According to r2SCAN, Mo6 V1 W5 (#71) has a bulk modulus of 287 GPa. At the r2SCAN level, Cu1 Ga1 Ir1 Sr1 (#160) shows a nearest neighbours (Ir–Ga) of 2.49 Å, a nearest neighbours (Cu–Ga) of 2.55 Å and a nearest neighbours (Sr–Cu) of 2.98 Å. At the r2SCAN level, As4 Hf1 Pd4 Ti2 (#6) shows a mean Bader charge (Hf) of 1.74 e, a mean Bader charge (Ti) of 1.48 e, a mean Bader charge (Pd) of -0.43 e and a mean Bader charge (As) of -0.75 e. At the r2SCAN level, Ca1 Ge1 Ir1 (#62) shows a volume of 18.8 Å³ per atom.